First-principles data

| Crystal | Symmetry | System | Method | Remark | Result |
|---|---|---|---|---|---|
| vapor-phase ligand metathesis of In(CH3)3 with BBr3 giving In(CH3)2Br and BBr2CH3 | - | - | transition-state theory with Eckart tunneling on PBE0-D3(BJ)//ωB97X-D3(BJ) | not checked against measurements | log10 of the rate constant in cm³ molecule⁻¹ s⁻¹ (100 °C, high-pressure limit) -17.7; log10 of the rate constant in cm³ molecule⁻¹ s⁻¹ (200 °C, high-pressure limit) -17.3; log10 of the rate constant in cm³ molecule⁻¹ s⁻¹ (300 °C, high-pressure limit) -16.9; log10 of the rate constant in cm³ molecule⁻¹ s⁻¹ (400 °C, high-pressure limit) -16.7 |
| near-interface O_i at the GaN(0001)/Al2SiO5 interface | - | 0.0 Å into the amorphous Al2SiO5 from interface 2, the N face, (000-1), of GaN against Al2SiO5, bonded to 1 Al + 3 Ga at charge +2, bonded to 1 Ga + 2 Si at charge -2 | r2SCAN meta-GGA | one site in one model; the same calculation in HSE06 missed its lab check | effective correlation energy U (charge -1) -0.33 eV |
| TiI4 adsorbed on the Al-terminated Al3Ti(110) surface pre-covered by 6.4 I nm⁻² | - | 1.4 nm² of surface per periodic cell | optB88-vdW//rev-vdW-DF2 | the same calculation in rev-vdW-DF2 missed its lab check on clean surfaces; the layer has a lower arrangement that the search missed | adsorption energy (negative if bound) -0.77 eV |
| reaction H2* + Cl* → HCl* + H* on Ru/Si-terminated CsCl-type RuSi(110) precovered with 8.2 Cl per nm² | - | 0.97 nm² of surface per periodic cell | r2SCAN+rVV10//rev-vdW-DF2 | the same calculation in rev-vdW-DF2 missed its lab check on clean surfaces' barriers; the layer rearranges into a higher form than its reference, and a lower one may exist; the surface itself rearranges; the layer has a lower arrangement that the search missed; the search may have missed a lower arrangement of the layer | activation barrier from the separately adsorbed reactants 1.12 eV |
| amorphous In-Ga-Zn-O (In:Ga:Zn = 1:4:1) | - | Ga atom (bonded to 5 O at 1.85 to 2.10 Å), sample 4, generated by quenching, no defect introduced | LAK on r2SCAN geometries | such values missed their lab check; a learned potential made the glass | quadrupole coupling C_Q of ⁷¹Ga -18.5 MHz |
| bixbyite In2O3 | #206 | nitrogen substituting for oxygen next to zinc substituting for indium, charge -1, C1 symmetry, local vibrational mode: the only one, mainly a stretch of In-N | r2SCAN meta-GGA | its lab check passed, but had no case like this | harmonic wavenumber 680 cm-1; harmonic wavenumber (¹⁵N in place of ¹⁴N at the defect's N) 661 cm-1 |
| interstitially dissolved subsurface O in TiN(100) | - | adsorbate density 5.6 O nm⁻² (4/cell), lowest-energy subsurface position of the weakest-bound atom for depths down to 2.15 Å, remaining adsorbates on the surface | rev-vdW-DF2 | a host atom moved far off its site | vibrational frequency of O in the fixed host (lowest of three modes) 296 cm⁻¹; vibrational frequency of O in the fixed host (middle of three modes) 362 cm⁻¹; vibrational frequency of O in the fixed host (highest of three modes) 518 cm⁻¹ |
| amorphous InZnO_x (In/Zn = 5/1) | - | O atom (bonded to 3 In; to 4 In without the defect; 3.40 Å from the defect) at interstitial H (charge -1; as a hydroxyl; nearest metals In at 2.5 Å, In at 2.5 Å, In at 2.6 Å, In at 2.9 Å and In at 2.9 Å) | LAK on r2SCAN geometries | such values missed their lab check; a learned potential made the glass; the structure isn't a minimum in HSE06; it may ionize in a larger cell; metals trap two of the electrons, and in HSE06 such forms are almost never as stable as charge +1; includes a lasting rearrangement of the glass | quadrupole coupling C_Q of ¹⁷O 3.89 MHz |